Within hybrid DFT (HSE06), the nitrogen-nitrogen pair (N_O–N_O) in sinoite (disilicon dinitride oxide) (charge -1, spin 1/2, about Cs symmetry, nucleus: Si with 1 O at 1.62 Å and 3 N at 1.72 to 1.73 Å, 3.14 Å from the atom with the most spin, mean of 2 alike) (remark: this charge is never the stable one) is found to have a Voronoi spin population of the atom of 0.000 electrons.
The fluorine-lanthanum pair (F_O–La_Hf) in ordered Hf0.5Zr0.5O2 (space group No. 7) (polar orthorhombic phase, Hf and Zr in alternate (001) planes, charge +1, spin 1/2, on the O site with 1 Hf and 2 Zr at a mean 2.11 Å, about C1 symmetry, nucleus: Hf with 7 O at 2.02 to 2.27 Å, 2.1 Å from the atom with the most spin) was studied in r²SCAN on HSE06 geometries (remark: a lower, rearranged state exists), where its Voronoi spin population of the atom equals -0.011 electrons.
Within r²SCAN on HSE06 geometries, the silicon-titanium pair (Si_C–Ti_Si) in 4H-silicon carbide (space group No. 186) (4H polytype, charge +1, spin 1/2, on the quasi-cubic site of C and the quasi-cubic site of Si, about C3v symmetry, nucleus: C with 4 Si at 1.88 to 1.89 Å, 3.31 Å from the atom with the most spin, mean of 3 alike) is found to have a Voronoi spin population of the atom of 0.028 electrons.
Sc on Ga's site next to interstitial F in wurtzite GaN (space group P63mc) (charge 0, spin 1/2, about Cs symmetry, nucleus: F with 1 Sc at 1.94 Å and 1 N at 2.17 Å, part of the defect, 2.17 Å from the atom with the most spin) was studied in hybrid DFT (HSE06) (remark: this charge is never the stable one), where its Voronoi spin population of the atom equals 0.074 electrons, its s-orbital spin population in the atom's PAW sphere equals 0.003 electrons and its atomic p spin population ρp (PAW sphere) equals 0.066 electrons.
Within r²SCAN on HSE06 geometries, Ni on Sn's site in rutile SnO2 (space group P42/mnm) (charge +1, spin 1/2, about C2v symmetry, nucleus: Sn with 6 O at 2.06 to 2.09 Å, 4.89 Å from the atom with the most spin, mean of 4 alike) is found to have a Voronoi spin population of the atom of 0.000 electrons.
Within r²SCAN on HSE06 geometries, the fluorine-yttrium pair (F_O–Y_Hf) in o-hafnium oxide (space group No. 29) (charge -1, spin 1/2, on the O site with 3 Hf at a mean 2.10 Å, about C1 symmetry, nucleus: F with 2 Hf at 2.16 to 2.20 Å and 1 Y at 2.36 Å, part of the defect, 2.16 Å from the atom with the most spin) (remark: this charge is never the stable one; the electron may be partly the host's own) is found to have a Voronoi spin population of the atom of 0.007 electrons.
Gold substituting for indium (Au_In) in zincblende indium phosphide (charge +1, spin 3/2, about Td symmetry, nucleus: P with 4 In at 2.56 to 2.57 Å, 6.42 Å from the atom with the most spin, mean of 12 alike) was studied in hybrid DFT (HSE06) (remark: the ground state is unsure), where its Voronoi spin population of the atom equals 0.038 electrons, its s-orbital spin population in the atom's PAW sphere equals 0.001 electrons and its atomic p spin population ρp (PAW sphere) equals 0.022 electrons.
The aluminum-silicon pair (Al_Si–Si_N) in beta-silicon nitride (charge +1, spin 1/2, on the N site with 3 Si at a mean 1.73 Å, about C1 symmetry, nucleus: Si with 4 N at 1.71 to 1.76 Å, 4.13 Å from the atom with the most spin) was studied in hybrid DFT (HSE06) (remark: this charge is never the stable one), where its Voronoi spin population of the atom equals 0.008 electrons, its s-orbital spin population in the atom's PAW sphere equals 0.002 electrons, its atomic p spin population ρp (PAW sphere) equals 0.003 electrons and its atomic d spin population ρd (PAW sphere) equals 0.003 electrons.